We ran PBEsol on Al5RhZr (P4/mmm, no. 123) and found that its N(E) within ~0.2 eV of E_F is 0.332 states/eV per atom, its G_VRH is 73.73 GPa, its Young's modulus (Voigt–Reuss–Hill average) is 183.7 GPa, its elastic stiffness constant C11 is 235.3 GPa, its elastic stiffness constant C12 is 45.79 GPa and its elastic stiffness constant C13 is 70.68 GPa. When Mo3Ru4V (P-6m2, no. 187) is calculated with HISS, the N(E) within ~0.2 eV of E_F is 0.649 states/eV per atom, the degree of spin polarisation around E_F is 4.20 % and the largest local magnetic moment (spin contribution) is 2.110 μB. We ran WC on tetragonal CuO2Sr (+2.25% uniaxial deformation along [100]) and found that its N(E) within ~0.2 eV of E_F is 0.182 states/eV per atom and its average electron speed at the Fermi level is 6.696 10⁵ m/s. When BaCaCu (P4/nmm, no. 129) (keeping the BaCaZn lattice) is calculated with HSE06, the N(E) within ~0.2 eV of E_F is 0.825 states/eV per atom. We ran TM on ZrNbMoCu (F-43m) and found that its N(E) within ~0.2 eV of E_F is 0.894 states/eV per atom and its average electron speed at the Fermi level is 3.715 10⁵ m/s. We ran PBEsol on Hf4PtZn (Cmmm) and found that its N(E) within ~0.2 eV of E_F is 0.627 states/eV per atom, its G_VRH is 52.80 GPa, its Young's modulus (Voigt–Reuss–Hill average) is 141.1 GPa, its Hill-averaged Poisson ratio is 0.336, its longitudinal wave speed c_L in a polycrystal is 3.881 km/s and its polycrystalline transverse sound velocity is 1.928 km/s. When FeInMn2 (P4/mmm, no. 123) is calculated with PBEsol+SOC, the N(E) within ~0.2 eV of E_F is 1.043 states/eV per atom, the largest local magnetic moment (spin contribution) is 2.592 μB and the maximum on-site orbital magnetic moment (absolute value) is 0.051 μB. We ran r2SCAN on Al2Cu (I41/amd, no. 141) and found that its N(E) within ~0.2 eV of E_F is 0.311 states/eV per atom and its ΔE relative to I4/mcm is 67.76 meV per atom. We ran vdW-DF-cx on Ir2RuW (P4/mmm, no. 123) (keeping the WRuNi2 lattice) and found that its N(E) within ~0.2 eV of E_F is 0.443 states/eV per atom and its average electron speed at the Fermi level is 6.253 10⁵ m/s. We ran HSE06 on Al3BN2P2 (P3m1, no. 156) and found that its N(E) within ~0.2 eV of E_F is 0.018 states/eV per atom, its G_VRH is 89.16 GPa, its Young's modulus (Voigt–Reuss–Hill average) is 222.6 GPa, its elastic stiffness constant C11 is 282.5 GPa, its elastic stiffness constant C12 is 73.32 GPa and its elastic stiffness constant C13 is 67.74 GPa. When Pt3S2Se3Te (Cm, no. 8) (-3% uniaxial deformation along [010]) is calculated with rVV10, the N(E) within ~0.2 eV of E_F is 0.186 states/eV per atom, the energy relative to the unstrained structure is 6.704 meV per atom and the uniaxial stress (tension positive) is -3.258 GPa. When Mn2PdTi3 (P4/mmm, no. 123) (keeping the Hf3Mn2Pd lattice) is calculated with r2SCAN-L, the N(E) within ~0.2 eV of E_F is 0.455 states/eV per atom.